Computed values

We ran r2SCAN+rVV10 on a (211̄) slab of Zn₃Bi₄Sb₂ (P1̄) and found that its work function is 3.74 eV.

When a (21̄0) slab of Pd₁₃Sn₂ (P1̄) is calculated with RPBE, the work function is 4.82 eV.

We ran r²SCAN on a (001) slab of HoTiGe (P4/nmm) and found that its work function is 2.81 eV.

When a (100) slab of Pd₂PtCu (Cmmm) is calculated with r²SCAN, the work function is 4.86 eV.

We ran r2SCAN+rVV10 on a (101) slab of ThTcGe₂ (Pnma) and found that its work function is 3.92 eV.

We ran r²SCAN on the (101) surface of TiMnIr2 (P4/mmm) and found that its work function is 4.29 eV.

When the (001) surface of PrMg8Zn4 (I4/mmm) is calculated with r²SCAN, the work function is 3.86 eV.

We ran r²SCAN on a (101̄0) slab of Ti₄GaC₃ MAX phase and found that its work function is 3.90 eV.

When a (001) slab of Zr₈C₂O (C2/m) is calculated with r2SCAN+rVV10, the work function is 3.89 eV.

We ran LDA on a (401) slab of ScHf₅N₄ (C2/m) and found that its work function is 3.74 eV.

When the (201) surface of Ni2ZnP (Pnma) (no spin) is calculated with r²SCAN, the work function is 4.77 eV.

We ran r²SCAN on the (021) surface of La2Rh2In (C2/c) and found that its work function is 3.11 eV.

We ran r²SCAN on a (201) slab of Mg₃Pd₃Au₂ (Pbam) and found that its work function is 4.33 eV.

We ran r²SCAN on the (010) surface of ScRhAl (Pnma) and found that its work function is 4.03 eV.

When a (110) slab of TiPt₂Cu (I4/mmm) is calculated with r2SCAN+rVV10, the work function is 4.61 eV.

We ran r²SCAN on a (105) slab of Ac₂SnTe (I4₁/amd) and found that its work function is 3.20 eV.

When a (011) slab of Ti₁₂SnSb₃ (Pmmm) is calculated with r²SCAN, the work function is 3.82 eV.

When a (101) slab of Ti₆Ge₅ (Ibam) is calculated with LDA, the work function is 4.29 eV.

We ran PBEsol on a (001) slab of HfGe (Pnma) and found that its work function is 4.11 eV.

When a (0001) slab of Y₃Mg (P6₃/mmc) is calculated with r²SCAN, the work function is 3.55 eV.

We ran RPBE on a (111) slab of RuGe₂ (C2/m) and found that its work function is 4.47 eV.

When a (010) slab of La₃Ni₂Si₃ (Cmcm) (without spin polarization) is calculated with r²SCAN, the work function is 3.01 eV.

We ran RPBE on a (112) slab of Pt₂Si (diplatinum silicide) (I4/mmm) and found that its work function is 5.05 eV. Experimentally, Pt2Si (I4/mmm) has a work function of 5.6 eV (approximate mid-value of reported values).

When a (114) slab of Ti₂CoRh (P4/mmm) is calculated with r²SCAN, the work function is 3.68 eV.